- anatase-type TiO2 doped with 1 Ti-site Dy and 1 O-site F per 16 formula units, lowest arrangement found, stress-free, space group Pm: r2SCAN+rVV10 (remark: not checked against measurements; functionals give different space groups; 4f levels left out) theoretical band gap E_g 2.55 eV
- Ti/C co-substituted wurtzite AlN (8.33% of cation sites Ti, 8.33% of anion sites C), stress-free, one quasi-random Al44Ti4C4N44 cell, lowest unconstrained path found for polarization reversal in 48 formula units: HSE06 on r2SCAN+rVV10 geometries theoretical band gap E_g (at the transition state) 3.66 eV
- Y,H-codoped monoclinic Hf0.5Zr0.5O2 (P21/c) with Y on 6.25% of cation sites and H on 3.12% of anion sites, stress-free, one quasi-random Hf15Zr15Y2O62H2 cell: GGA-PBEsol (remark: not checked against measurements) theoretical band gap E_g (counting any defect levels) 3.84 eV
- Ba-doped polar orthorhombic Hf0.5Zr0.5O2 (Pca2₁) with Ba on 6.25% of cation sites and charge-compensating vacancies on 3.12% of O sites, clamped to the polar phase's (111) plane at -2% biaxial strain, in its own lowest orientation, one quasi-random Hf15Zr15Ba2O62 cell: HSE06 on r2SCAN+rVV10 geometries (remark: not checked against measurements) theoretical band gap E_g (counting any defect levels) 5.36 eV
- Mg-doped polar orthorhombic ZrO2 (Pca2₁) with Mg on 6.25% of cation sites and charge-compensating vacancies on 3.12% of O sites, clamped to the polar phase's (111) plane at 0% biaxial strain, in its own lowest orientation, one quasi-random Zr30Mg2O62 cell: HSE06 on r2SCAN+rVV10 geometries (remark: not checked against measurements) theoretical band gap E_g (counting any defect levels) 5.31 eV
- wurtzite-type AlN with zinc substituted on 8.33% and titanium on 8.33% of the cation sites, (0001) film at -1% biaxial strain, one quasi-random Al40Zn4Ti4N48 cell: LDA (remark: the same calculation in HSE06 missed its lab check) theoretical band gap E_g (counting any defect levels) 1.78 eV
- zinc-blende-type ZnO alloyed with Na and B at cation fractions of 4.17% and 4.17%, respectively, stress-free, one quasi-random Zn44Na2B2O48 cell: r2SCAN+rVV10 (remark: the same calculation in HSE06 missed its lab check) theoretical band gap E_g (counting any defect levels) 0.96 eV
- ZnS (wurtzite), Mg content 25% of cation sites, stress-free, one quasi-random Zn36Mg12S48 cell, uniform polarization reversal through the layered hexagonal structure: HSE06 on r2SCAN+rVV10 geometries theoretical band gap E_g (at the transition state) 2.73 eV